Simulation summary

TPSS run on ZrAgSi2 (P4/nmm) finished: N(E) within ~0.2 eV of EF = 0.400 states/eV per atom
PBE+SOC run on HfPtSi2 (Pmc21), ε_biax = -1.2% in the (010) plane finished: N(E) within ~0.2 eV of EF = 0.490 states/eV per atom
WC run on Li5TiNAs2 (P4/mmm) finished: N(E) within ~0.2 eV of EF = 0.155 states/eV per atom
GFN1-xTB (tight binding) run on NbSSe, 2D sheet finished: N(E) within ~0.2 eV of EF = 1.536 states/eV per atom
DFT (PBEsol) run on ordered Ta0.25Nb0.75N (Pmm2), ε_biax = -0.5% in the (001) plane finished: N(E) within ~0.2 eV of EF = 0.193 states/eV per atom, energy difference ΔE with respect to the unstrained lattice = 1.209 meV atom⁻¹, mean biaxial stress (tension positive) = -3.568 GPa
DFT (PBE) run on TiTa2NbC4 (P2/m), +1.5% biaxial strain in the (001) plane finished: N(E) within ~0.2 eV of EF = 0.351 states/eV per atom
DFT (PBEsol) run on B2 MnPd (remark: not the ground state) finished: N(E) within ~0.2 eV of EF = 0.573 states/eV per atom, mean Fermi velocity ⟨vF⟩ = 5.832 10⁵ m/s, spin polarisation in the vicinity of the Fermi level = -42.73 %, max. atomic spin moment ms = 3.891 μ_B; vs experimental value: MnPd (CuAuI type, P4/mmm): ordered moment = 4.4 μB (for Mn, 298 K, neutron diffraction)
optB88-vdW run on WHfSe4 (P-6m2) finished: N(E) within ~0.2 eV of EF = 0.155 states/eV per atom, Voigt–Reuss–Hill shear modulus = 22.16 GPa, polycrystalline Young's modulus (Hill) = 56.91 GPa, elastic stiffness coefficient c11 = 143.1 GPa, elastic stiffness coefficient c12 = 52.49 GPa, elastic stiffness coefficient c13 = 9.97 GPa